First-principles data

Formula & Space group & System & Method & Remark & Result \\
\hline
orthorhombic WO₃ & Pbcn, orthorhombic & biaxially strained by -1% in the (001) plane & HSEsol & doubtful & directionally averaged hole effective mass (harmonic mean) 1.665 m_0 \\
CaSn₂Te₃ & P3̄m1, trigonal & biaxially strained by +1% in the (0001) plane & LDA & - & directionally averaged hole effective mass (harmonic mean) 0.106 m_0; strain energy 1.240 meV atom⁻¹; average of the two in-plane principal stresses (tension taken as positive) 0.641 GPa \\
Pb₅STe₄ & R3̄m, rhombohedral & - & vdW-DF-cx & - & directionally averaged hole effective mass (harmonic mean) 0.131 m_0 \\
paraelectric LiNbO₃ & - & - & mBEEF & - & directionally averaged hole effective mass (harmonic mean) 1.828 m_0 \\
MgCd₂ZnTe₄ & R3m, rhombohedral & R3m-ordered, unlike-pair fraction 30% & GAM & - & directionally averaged hole effective mass (harmonic mean) 0.287 m_0 \\
C16H11BrO & P21/c & at 1 GPa & rVV10 & - & directionally averaged hole effective mass (harmonic mean) 3.408 m_0 \\
SbInO₃ & Pnma, orthorhombic & - & r2SCAN & - & directionally averaged hole effective mass (harmonic mean) 1.978 m_0; G_Hill 58.61 GPa; polycrystalline Young's modulus (Hill) 151.8 GPa; Poisson's ratio (Voigt–Reuss–Hill average) 0.295; longitudinal sound speed in the polycrystalline material 5.363 km s⁻¹ \\
C₆H₈As₂ & P2₁/c, monoclinic & at 4 GPa & HLE17 & - & directionally averaged hole effective mass (harmonic mean) 0.413 m_0 \\
CsK₅As₂ & P3m1, trigonal & - & SCAN+rVV10 & doubtful & directionally averaged hole effective mass (harmonic mean) 1.912 m_0 \\
Sn3Si3N8 & C2 & +1.5% uniaxial strain along [001] & r2SCAN & doubtful & directionally averaged hole effective mass (harmonic mean) 1.542 m_0 \\
CsRb₂AsO₄ & I4̄2m, tetragonal & - & SCAN & doubtful & directionally averaged hole effective mass (harmonic mean) 4.502 m_0 \\
cassiterite (SnO₂) & - & - & PBEsol & - & directionally averaged hole effective mass (harmonic mean) 1.403 m_0 \\